First-principles data

Task: estimate the PBEsol result for a MgBa$_{2}$S$_{2}$I$_{2}$(100) slab (space group I4/mmm) (9.9 Å thick).
Answer: surface formation energy 0.42 J/m^2

Q: What does PBEsol give for a (11$\bar{2}$0)-oriented film of CuCo$_{3}$ (thickness ≈ 7 Å, indexed as {110} in the underlying cubic cell, Ag substituted for the outermost Cu)?
A: The density of electronic states g(E) within roughly 0.2 eV on either side of the Fermi level is 1.022 states/eV per atom, the DOS spin polarization near E$_{F}$ is -67.46 % and the maximum atom-resolved spin moment is 1.852 μB.

Task: estimate the r2SCAN result for a Pt$_{2}$Ca$_{2}$Ge(100) slab (space group Fdd2) (9.7 Å thick).
Answer: mean nearest-neighbor separation 2.662 Å, vertical distance between the film's topmost and bottommost nuclei 8.957 Å and min. internuclear distance 2.401 Å

Q: What does MACE-MPA-0 (machine-learned potential) give for ScZrTiAl (space group P4/nmm)?
A: The formation energy is -0.22 eV/atom.

Q: What does optB88-vdW give for the $\mathrm{Va_{Ga}}^{×}$ defect (site 3 of 3) in AlGa$_{5}$Mg$_{6}$ (space group Immm) (supercell of 36 atoms)?
A: The density of electronic states g(E) within roughly 0.4 eV on either side of the Fermi level is 0.367 states/eV per atom.

Task: estimate the r2SCAN result for an Al$_{3}$Cu$_{2}$Ru(101) slab (space group P4/mmm) (14.2 Å thick).
Answer: surface formation energy 2.06 J/m^2

Q: What does B1WC give for CrHgF$_{6}$ (space group R$\bar{3}$) (remark: doubtful)?
A: The calculated maximum gap around the Fermi energy is 2.253 eV.

Task: estimate the optB88-vdW result for a RhYMg(001) slab (space group Pnma) (12.7 Å thick).
Answer: density of electronic states g(E) within roughly 0.2 eV on either side of the Fermi level 0.529 states/eV per atom

Q: What does BEEF-vdW give for a (100)-oriented film of CuAgW (~11 Å thick, outermost Ag replaced by Ni)?
A: The E$_{vac}$ − E$_{F}$ is 4.72 eV.

In the lab, undoped SiO2 (amorphous, fused silica) shows a band gap of 8.9 eV.
Task: estimate the HSE06 result for Zn substituting for Si in α-cristobalite SiO2 (space group P41212) (1 in 8).
Answer: calculated maximum gap around the Fermi energy 4.253 eV, calculated HOMO-LUMO gap 0.706 eV, total spin magnetic moment of the cell 2 μB and maximum atom-resolved spin moment 0.444 μB

Task: estimate the PBEsol result for As substituting for N (5-fold site) in Rb2N3I (space group P4/mbm) (1 in 12).
Answer: substitution energy E$_{sub}$ 1.39 eV

Task: estimate the SevenNet-0 (machine-learned potential) result for the $\mathrm{Va_{Mn}}^{×}$ defect in MnCs$_{3}$H$_{5}$ (space group I4/mcm) (vs. pure elements, 36 atoms/cell).
Answer: formation enthalpy 1.00 eV

Task: estimate the r2SCAN result for Nb$_{5}$HfC$_{4}$ (space group C2/m).
Answer: cell volume per atom 13.4 Å^3/atom

Q: What does LDA give for Se substituting for Cl (site 2 of 4) in GaAlCl4 (space group P21/c) (1 in 16)?
A: The total spin magnetic moment of the cell is 1 μB and the maximum atom-resolved spin moment is 0.287 μB.

Task: estimate the rVV10 result for TaTi$_{2}$HfS$_{2}$Te$_{5}$Se (space group Pm).
Answer: density of electronic states g(E) within roughly 0.4 eV on either side of the Fermi level 0.507 states/eV per atom and enthalpy of mixing ΔH$_{mix}$ from the Pm end members Hf$_{3}$TaS$_{2}$Te$_{5}$Se and Ti$_{3}$TaS$_{2}$Te$_{5}$Se -11.49 meV atom⁻¹

Task: estimate the SG4 result for Ag$_{2}$RhZr (space group I4/mmm).
Answer: cell volume per atom 16.5 Å^3/atom

Task: estimate the PET-OMat-S (machine-learned potential) result for the $\mathrm{Va_{Ca}}^{×}$ defect (site 1 of 2) in AuPt$_{5}$Ca$_{8}$ (space group I$\bar{4}$) (vs. pure elements, 28 atoms/cell).
Answer: formation enthalpy 1.65 eV

Q: What does PBEsol give for the $\mathrm{In_{i}}^{×}$ defect in In$_{7}$Te (space group Fm$\bar{3}$m) (Te-rich limit, 32-atom supercell)?
A: The formation enthalpy is 0.90 eV.

Q: What does LDA give for a 2D form of SnTeS$_{4}$ (space group P2/m) (2 monolayers)?
A: The ionization potential is 6.04 eV.

Task: estimate the LDA result for a (110)-oriented film of AlGd (thickness ≈ 8 Å).
Answer: density of electronic states g(E) within roughly 0.2 eV on either side of the Fermi level 1.332 states/eV per atom, DOS spin polarization near E$_{F}$ -21.06 % and maximum atom-resolved spin moment 7.041 μB

Q: What does PBEsol give for an AlNaSe$_{2}$(100) slab (space group I4/mcm) (7.5 Å thick)?
A: The surface formation energy is 0.18 J/m^2.

Q: What does PBEsol give for Ni$_{3}$PdCo$_{2}$ (space group C2/m)?
A: The formation energy is 0.05 eV/atom.

Task: estimate the LDA result for an ordered AlP$_{0.5}$Sb$_{0.5}$(11$\bar{2}$0) slab (space group R3m) (6.2 Å thick) (remark: doubtful: it includes the strain energy of another functional's geometry).
Answer: surface formation energy 0.78 J/m^2

Task: estimate the PBEsol result for a neutral Na interstitial in Cs2NaTlF6 (space group Fm-3m) (40-atom cell, from the pure elements) (remark: doubtful).
Answer: formation enthalpy -0.11 eV